Simulation summary

[PBEsol] YScTa2O8 in P1 (remark: doubtful): me* = 2.09 m₀
[PBEsol] Sn2Ge2SeS7, nanosheet: me* = 0.39 m₀
[rSCAN] Se2SiO6 in P21/c (remark: doubtful): me* = 1.15 m₀
[r2SCAN] Li2KAgF4 in I-4: me* = 0.67 m₀
[LDA] Sc6YGaN8 in P-1 (remark: doubtful: the gap is so narrow that the bands may be inverted): me* = 0.21 m₀
[PBE+D3(BJ)] Hf2ZrS4Se2 in Cm (remark: doubtful): me* = 0.52 m₀
[PBE] Al2InGaP4 in P-42m: me* = 0.20 m₀
[PBEsol] Sc2TaNbO8 in P2: me* = 1.98 m₀
[PBE] CdAlInO4 in Imma: me* = 0.21 m₀
[PBE] YScGeSiO7 in P1: me* = 0.54 m₀
[r²SCAN+rVV10] TiV2WO10 in Pmn21 (remark: doubtful): me* = 1.61 m₀
[PBE+D3(BJ)] Hf3ZrS8 in P-3m1, sheet, 1 layer: me* = 0.41 m₀
[PBE] LiCuAgTeS3I in P1: me* = 0.39 m₀
[LDA] YScInN3 in Imm2: me* = 0.37 m₀
[vdW-DF-cx] Hf2Zr3S10 in C2/m (remark: doubtful: differences from other cells or methods may come from unequal k-meshes, smearings or other settings): me* = 0.62 m₀
[LDA] Sb4Se3SI4 in Pm: me* = 0.30 m₀